- amorphous HfO2 between TaN(001) electrodes with 4.8 more O per nm², O atom (bonded to 1 Si at 1.64 Å and 2 Hf at 2.08 to 2.20 Å; bonded to the added Si; 4.3 Å into the amorphous HfO2 from the electrode's outer plane) at Si on Hf's site (3.0 Å into the amorphous HfO2 from the electrode's outer plane) in a stack: LAK ΔSCF on r²SCAN geometries (remark: atoms' shifts narrowly missed their lab check; one small model of the interface; the stack has a lower, rebuilt form; includes a wider rearrangement of the stack; the oxide's binding energies are probably too high) O 1s BE (vs. EF, calibrated to one measured line) 531.91 eV
- zinc-blende SiGe [F-43m], Pd on Si's site, an ordered alloy, charge -1, spin 1/2, about C1 symmetry, nucleus: Ge with 4 Si at 2.40 to 2.41 Å, 6.13 Å from the atom with the most spin: PBEsol on HSE06 geometries (remark: not the lowest state that a search found; the ground state is unsure; sensitive to the k-mesh) Voronoi spin population of the atom 0.017 electrons
- 2H-MoS2 [P63/mmc], Cl on S's site next to O on S's site, 2H polytype, at the measured lattice, charge 0, Cs symmetry, local vibrational mode: the 3rd highest of 3: r2SCAN (remark: may lie within the host's longitudinal optical band) harmonic vibrational wavenumber 499 cm⁻¹
- Mo at the Al site of the Σ11 (113) symmetric tilt grain boundary about [1-10] in L1₂ Al3Sc, 1.81 at/nm² of solute: r2SCAN minimum Mo-Al distance 2.83 Å, minimum Mo-Sc distance 2.89 Å, Bader charge of the Mo solute -1.20 e, grain boundary expansion relative to the clean boundary, measured along the boundary normal 0.01 Å